At the r2SCAN level, orthorhombic Nb2CuO6 shows a modulus of elasticity in shear of 67 GPa and a Young's modulus of 172 GPa.
At the r2SCAN level, InSnTe3 (indium tin telluride) in R3m, No. 160 shows a density of 6.16 g cm⁻³, an energy of cohesion of 2.80 eV atom⁻¹ and a density of states at the Fermi level of 0.357 per eV per atom.
According to r2SCAN, LaZrAs (lanthanum zirconium arsenide) in P4/nmm, No. 129 has a formation energy of -1.14 eV atom⁻¹.
In experiments on In2O3 (Ia-3), the band gap is 2.8 eV (indirect). According to HSE06, In2O3 (indium oxide) in R-3, No. 148 has a calculated band gap of 2.58 eV.
According to r²SCAN+rVV10, SrIr2P2 (strontium iridium phosphide) in Pnma, No. 62 has a total magnetic moment per atom of 0.00 μB per atom.
According to r2SCAN, LiBa4Ta3N8 (lithium barium tantalum nitride) in P2_1/c, No. 14 has a compression modulus of 71 GPa.
According to r²SCAN+U, Fe11TiP8O32 in P1, No. 1 has a density of 3.87 g cm⁻³ and an energy above the convex hull of competing phases of 24 meV/atom.
According to the study of a defect (r²SCAN+rVV10, against HSE06's band edges, with one trapped carrier's self-interaction removed), a phosphorus dopant on a sulfur site (P_S) in HgZn2Be2S5 (mercury zinc beryllium sulfide) in P2_1, No. 4 has a ΔH_f of the defect at E_F = E_VBM + E_g/2 in its most favorable growth limit of 1.30 eV.
At the r²SCAN+rVV10 level, SbSe2 in C2/m shows a volume of 29.4 Å^3/atom.
Experiment gives Ir3Si5 (P21/c) a band gap of 1.2 eV (monoclinic, 300 K, indirect). At the HSE06 level, Ir3Si5 in P21/c shows a calculated band gap of 1.50 eV.
According to r²SCAN+rVV10, the (211) facet of chalcopyrite AlAgS2 has a surface formation energy of 0.81 J m-2.
At the r2SCAN level, the (11-20) facet of TiTa3Re4 intermetallic in R-3m, No. 166 shows a surface formation energy of 3.38 J m-2.
At the r2SCAN level, Co3Ge (cobalt germanide) in P6_3/mmc, No. 194 shows a formation energy of 0.07 eV atom⁻¹.
At the r2SCAN level, NiAuSn8 intermetallic in C222, No. 21 shows a modulus of elasticity in shear of 27 GPa and a Young's modulus of 70 GPa.
At the r2SCAN level, Zr8W16O63Se in R3 shows a calculated band gap of 2.80 eV.
According to r2SCAN, Mn2FeRh4Sn intermetallic in Pmmn, No. 59 has a density of 9.92 g cm⁻³, an energy above the convex hull of competing phases of 14 meV/atom, an energy of cohesion of 4.98 eV atom⁻¹ and a density of states at the Fermi level of 0.14 per eV per atom.
According to r²SCAN+rVV10, VLi4Na2SbS8 in P-42m, No. 111 has a volume of 21.6 Å^3/atom.
At the r2SCAN level, AuPS in Pnma, No. 62 shows a formation energy of -0.14 eV atom⁻¹.
According to r2SCAN, HfPd3 intermetallic in I4/mmm, No. 139 has an average energy of a set of vacancies of 1.71 eV.
At the r²SCAN+rVV10 level, Mo15Sn2Bi3 intermetallic in P4/mmm, No. 123 shows a formation energy of 0.03 eV atom⁻¹.
At the r2SCAN level, the (111) facet of HfNi2Pt intermetallic in P4/mmm, No. 123 (no spin) shows an electron work function of 4.82 eV.
At the r2SCAN level, Zr2SnIrTe2 (zirconium tin iridium telluride) in P-4m2, No. 115 shows a formation energy of -0.75 eV atom⁻¹.
According to HSE06 with spin-orbit coupling, CaPb2S3 (calcium lead sulfide) in Immm, No. 71 has a calculated band gap of 1.27 eV.
According to r2SCAN, the (0001) surface of Be3Nb2N4 in P63/mmc has a valence band maximum below the vacuum level of 3.37 eV.